First-principles data

| Crystal | Space group | Theory | Number of electrons in occupied 2p states per C atom | Centre of gravity of the occupied C 2p states with respect to the top of the valence band [eV] | Number of electrons in occupied 1s states per H atom | Centre of gravity of the occupied H 1s states with respect to the top of the valence band [eV] | Number of electrons in occupied 2p states per O atom | Centre of gravity of the occupied O 2p states with respect to the top of the valence band [eV] |
|---|---|---|---|---|---|---|---|---|
| C₁₆H₁₁FO₄ | No. 2 | r2SCAN+rVV10 | 2.6 | -5.36 | 0.6 | -6.24 | 4.4 | -5.14 |